Simulation summary

r²SCAN+rVV10 predicts that B1 P1 (P6_3/mmc) (under biaxial strain of -1.5% in the (0001) plane) has a hole eff. mass (directional harmonic avg.) of 0.323 m_e, a total energy per atom referenced to zero strain of 12.78 meV per atom and an average of the two in-plane principal stresses (tension taken as positive) of -7.966 GPa.

r²SCAN gives alpha-Zn2V2O7 (C2/c) a hole eff. mass (directional harmonic avg.) of 2.112 m_e.

rVV10 gives C5H5FAtN (P21/m) (remark: doubtful) a hole eff. mass (directional harmonic avg.) of 1.876 m_e.

TASK predicts that InAl4As4Sb (I-4m2) has a hole eff. mass (directional harmonic avg.) of 0.268 m_e.

vdW-DF-cx gives Cl3 Na1 (R-3m) (remark: doubtful) a hole eff. mass (directional harmonic avg.) of 2.505 m_e.

GGA-PBEsol predicts that Ba5 N4 (Cmce) (remark: doubtful: the gap is so narrow that the bands may be inverted) has a hole eff. mass (directional harmonic avg.) of 0.578 m_e.

mBJ gives Al1 In1 S2 Te2 Zn1 (C2) (remark: doubtful) a hole eff. mass (directional harmonic avg.) of 0.616 m_e.

SOGGA gives Cd4SnO5 (I4) a hole eff. mass (directional harmonic avg.) of 1.116 m_e.

r²SCAN+rVV10 predicts that O4 Pt1 Se1 (Cmcm) (at p = 5 GPa) has a hole eff. mass (directional harmonic avg.) of 2.021 m_e.

rVV10 gives C2H6N4Se2 (P2_1/c) (at p = 4.5 GPa) (remark: doubtful) a hole eff. mass (directional harmonic avg.) of 1.264 m_e.

r²SCAN predicts that Al2 Mg1 S2 Se2 (C2) (remark: doubtful) has a hole eff. mass (directional harmonic avg.) of 1.390 m_e.

r²SCAN+rVV10 gives C8H6I2N2 (Pca2_1) a hole eff. mass (directional harmonic avg.) of 2.383 m_e.